| Crystal | System | Method | Remark | Ionization energy [eV] |
|---|---|---|---|---|
| GeI2 | two-dimensional crystal | GGA-PBEsol | - | 5.77 |
| ordered Sn0.5Ge0.5Se2 | two-dimensional crystal | SCAN | - | 5.99 |
| GaHO2 | sheet | GGA-PBE | - | 5.86 |
| ordered Sb2S1.5Se1.5 | two-dimensional crystal | HSE | doubtful | 6.01 |
| ordered GaSe0.5S0.5 | two-dimensional crystal | PBE0@PBE | - | 6.31 |
| PbSeO3 | sheet, +1.5% biaxial strain in its plane | DFT-LDA | - | 6.26 |
| Pt4SeS7 | sheet, +2% biaxial strain in its plane | GGA-PBEsol | doubtful | 6.31 |
| Sb2SeTe2 | sheet, +1.6% biaxial strain in its plane | HSE06@PBE | doubtful | 5.18 |
| Bi3Sb3SeS2Te6 | two-dimensional crystal, -0.8% equibiaxial in-plane strain | GGA-PBEsol | doubtful | 4.91 |
| GeBi2Te4 | sheet | HSE | - | 5.45 |
| As4P3I3 | sheet, +2% biaxial strain in its plane | r²SCAN | doubtful | 5.62 |
| ZrSnS4 | sheet | HSE | - | 7.24 |
| GeBiSbSe4 | sheet | optB88-vdW | doubtful | 5.99 |
| Sn2GeS6 | sheet, on the lattice of Sn2GeSe6 | GGA-PBEsol | - | 6.93 |
| PbSnO2 | sheet, +3.2% biaxial strain in its plane | WC | - | 4.28 |
| ordered WS1.5Se0.5 | two-dimensional crystal, +4% uniaxial strain along the shortest lattice vector | vdW-DF-cx | doubtful | 5.50 |